* a-Al₂O₃ with a surface OH coverage of 7.2 per nm², butyl(dimethylamino)dimethylsilane adsorbed, 2.22 nm² cell, gas at 10 Pa: transition-state theory on HSE06-D3(BJ)//r2SCAN+rVV10 (remark: not checked against measurements; one patch of a glass that a learned potential made; the slab has a lower form) log10 of the equilibrium fractional coverage by the intact molecule, ignoring reactions (250 °C) -4.1